rev-vdW-DF2 run on CH3I adsorbate on IrSi(011) with Si termination, indexed with axes b < a < c (remark: this method missed its lab check on binding energies) finished: harmonic-oscillator adsorption free energy at 10 Pa, 200 °C = 0.47 eV, harmonic-oscillator adsorption free energy at 10 Pa, 300 °C = 0.69 eV, harmonic-oscillator adsorption free energy at 10 Pa, 400 °C = 0.91 eV
DFT-HSE06 run on beta-Si3N4 [#176], (B_Si–V_N) defect complex, charge +1, spin 1/2, on the N site with 3 Si at a mean 1.73 Å, about Cs symmetry, nucleus: N with 3 Si at 1.70 to 1.76 Å, 1.7 Å from the atom with the most spin, mean of 2 alike (remark: this charge is never the stable one) finished: a_iso(¹⁴N) = 6.57 MHz, ¹⁴N dipolar HFCC A_dip (A∥ = A_iso + 2A_dip) = 1.46 MHz, ¹⁴N nuclear quadrupole coupling constant = -2.30 MHz, quadrupole asymmetry parameter = 0.29, net unpaired spin inside the atomic Voronoi polyhedron = 0.026 electrons, integrated s spin density inside the atomic PAW sphere = 0.002 electrons
r2SCAN on r2SCAN+rVV10 geometries run on gaseous tris(acetylacetonato)iridium (Ir(acac)3), Ir atom (bonded to 6 O), isolated molecule finished: Ir Bader charge (ground state) = 1.57 e, Bader charge on Ir in the core-hole state, including the charge of the hole = 1.53 e
rev-vdW-DF2 run on cleavage of SiFN(CH3)2* into N(CH3)2* and SiF* on PtSi(011) terminated by Si (axis convention b < a < c) finished: stretched N-Si bond length in the TS geometry (bond breaking) = 2.45 Å, modulus of the imaginary harmonic frequency of the transition structure on a rigid slab = 135 cm-1, transition-state net Bader charge of the adsorbate = -0.09 e, zero-point energy contribution to the forward activation barrier = -0.05 eV
DFT-r2SCAN run on Si [Fd-3m], ordered alloy with Se on 1 of 16 Si sites, neutral Si15Se cell of symmetry F-43m, in tension along [111], other stresses relaxed finished: Si-Se bond length (most elongated bond of this type) under a tensile strain of 0% = 2.546 Å, Si-Se bond length (most elongated bond of this type) under a tensile strain of 1% = 2.587 Å, Si-Se bond length (most elongated bond of this type) under a tensile strain of 2.5% = 2.669 Å, Si-Se bond length (most elongated bond of this type) under a tensile strain of 3.1% = 2.714 Å, Si-Se bond length (most elongated bond of this type) under a tensile strain of 3.8% = 2.762 Å, Si-Se bond length (most elongated bond of this type) under a tensile strain of 4.1% = 2.786 Å
r2SCAN-D4/SMD//B3LYP-D4 run on reaction in which Cl2 oxidizes the Si-Si bond of the silicon model cluster SiH(SiH3)2-SiH3 in water, 3 additional explicit water molecules, 1 M etchant, single-step oxidation (remark: this method missed its lab check) finished: ΔG(separated reactants → reactant complex) at 25 °C = 32.4 kJ/mol, Gibbs energy of the transition state relative to the separated reactants (Si-Cl forms, Si-O forms, Si-Si breaks, Cl-Cl breaks and H transfer, 25 °C) = 66.3 kJ/mol, relative free energy of the product complex (PC) at 25 °C, with the sum of the isolated reactants set to zero = -332.6 kJ/mol
r2SCAN-D4//ωB97X-D3(BJ) run on the gas-phase dissociative ionization e⁻ + CBrI3 → CBrI2⁺ + I + 2 e⁻ finished: reaction threshold energy from thermochemistry at 0 K = 8.90 eV
CCSD(T)//PBE0-D3(BJ) run on the gas-phase reaction ZnClI → ZnCl + I finished: bond-breaking enthalpy at 298 K = 321.6 kJ/mol